* adsorbed SiHI$_2$ on Si-terminated Mo$_3$Si(110) carrying 14.8 pre-adsorbed F per nm², A = 1.35 nm²: rev-vdW-DF2 (remark: the surface itself rearranges; the layer rearranges into a higher form than its reference, and a lower one may exist; the layer has a lower arrangement that the search missed; may include a further rebuilding of the surface) shortest Si_ads–Si_surf distance 2.48 Å, length of the longest I-Si bond within the adsorbed species 2.47 Å, Si-H bond length of the adsorbed species 1.49 Å
* SiH$_3$SiH$_2$SiH$_2$ adsorbate on tetragonal WSi$_2$(112) (Si termination) precovered with CO at 9.6 nm⁻², A = 1.24 nm²: rev-vdW-DF2 (remark: the surface itself rearranges; the layer rearranges into a lower form than its reference; the layer has a lower arrangement that the search missed; the search may have missed a lower arrangement of the layer; may include a further rebuilding of the surface; the layer is metastable) shortest Si_ads–Si_surf distance 2.37 Å, length of the longest Si-H bond within the adsorbed species 1.50 Å, max. Si-Si bond length (adsorbate) 2.36 Å
* SiH$_3$Cl adsorbed on Ni/Si-terminated NiSi(111) precovered with 1.9 dmap per nm², 1.54 nm² cell, dmap: 1-dimethylamino-2-propoxide: rev-vdW-DF2 (remark: the layer has a lower arrangement that the search missed) shortest Si_ads–Si_surf distance 2.41 Å, nearest surface Ni distance from adsorbate Si 2.71 Å, nearest surface Ni distance from adsorbate H 1.65 Å, length of the longest Si-H bond within the adsorbed species 1.59 Å, Si-Cl bond length of the adsorbed species 2.45 Å
* SiH$_2$CH$_3$ adsorbate on the silicon-terminated (10$\bar{1}$2) face of NbSi$_2$ already covered by 13.7 additional silicon atoms per square nanometer, A = 1.53 nm²: rev-vdW-DF2 (remark: the layer has a lower arrangement that the search missed) shortest Si_ads–Si_surf distance 2.36 Å, C-H bond length of the adsorbed species 1.10 Å, C-Si bond length of the adsorbed species 1.88 Å, Si-H bond length of the adsorbed species 1.50 Å
* SiHI$_2$ adsorbed on Si-terminated C54 TiSi$_2$(111) with 8.8 × 10¹⁴ atoms/cm² of predeposited Si, A = 1.36 nm²: rev-vdW-DF2 shortest Si_ads–Si_surf distance 2.33 Å, I-Si bond length of the adsorbed species 2.47 Å, Si-H bond length of the adsorbed species 1.49 Å
* SiH$_3$SiHSiH$_3$ adsorbed on (112)-oriented, Si-terminated tetragonal MoSi$_2$ after prior adsorption of 14.5 F atoms/nm², A = 1.24 nm²: rev-vdW-DF2 (remark: the surface itself rearranges; the layer rearranges into a higher form than its reference, and a lower one may exist; the layer has a lower arrangement that the search missed; may include a further rebuilding of the surface) shortest Si_ads–Si_surf distance 2.41 Å, length of the longest Si-H bond within the adsorbed species 1.52 Å, max. Si-Si bond length (adsorbate) 2.36 Å
* adsorbed SiH$_3$ on the mixed Ru/Si-terminated (110) surface of CsCl-type RuSi with a precoverage of 13.4 O atoms per nm², A = 0.97 nm²: rev-vdW-DF2 (remark: the surface itself rearranges; the layer rearranges into a lower form than its reference; the layer has a lower arrangement that the search missed; may include a further rebuilding of the surface) shortest Si_ads–Si_surf distance 2.35 Å, Si-H bond length of the adsorbed species 1.49 Å